Computed values

crystal, space group, system, functional, calculated widest gap in the density of states around EF [eV], calculated HOMO-LUMO gap [eV]
tetragonal AgBiW2O8, "I-4, no. 82", "neutral O self-interstitial, supercell size: 24 atoms", PBEsol, 2.022, 0.241